Calculated properties

We ran transition-state theory on r2SCAN+rVV10 on the reaction Si-O + H2O → Si-OH + H-O of one molecule with one Si-O bond in amorphous Al2SiO5 network (one site chosen for a low-lying TS, bond length 1.61 Å, attacked Si neighbors: 4 O, leaving O neighbors: 1 Si + 1 Al, Si–O–Al angle: 122°) (remark: not checked against measurements; a learned potential made the glass; other bonds change too; may be several orders of magnitude too high; the search is unsure in glasses with a metal; includes the molecule's move from another atom, where it may react more easily; the attacked bond doesn't fully break; no tunnelling or back reaction) and found that its log10(k/s⁻¹) at 25 °C, with the molecule already next to the bond is 9.1.
We ran LAK on r2SCAN geometries on an O atom (bonded to 4 In; 3.63 Å from the defect) at interstitial H (charge -1; as H on metal; nearest metals Ga at 1.5 Å, Ga at 2.1 Å, In at 2.8 Å, Ga at 2.8 Å and In at 2.9 Å) in amorphous oxide of In and Ga in the atomic ratio 1:2 (remark: such values missed their lab check; a learned potential made the glass; usually not the lowest form at this charge) and found that its ¹⁷O quadrupolar coupling constant C_Q is 2.49 MHz.
When an Al atom (bonded to 3 Cl, and to O of the surface) of intact adsorbed AlCl3 on α-cristobalite SiO2(101) slab with 4.9 Si-bound CH3 per nm² of surface (surface coverage 0.61 nm⁻²) is calculated with r2SCAN on r2SCAN+rVV10 geometries, the Bader effective charge of aluminum in the ground state is 2.41 e, the Bader atomic charge q(Al) in the core-hole final state, hole charge counted is 2.63 e and the number of electrons gained by the adsorbate on core-hole formation from Bader analysis, which overestimates the charge transfer is 0.18.
When W on Si's site in 3C-SiC (space group F-43m) (with the pure elements as reservoirs) is calculated with r2SCAN with HSE06 band edges (remark: not checked against measurements), the formation energy with the Fermi level at midgap is 3.59 eV and the most stable charge state with the Fermi level at midgap is 2 e.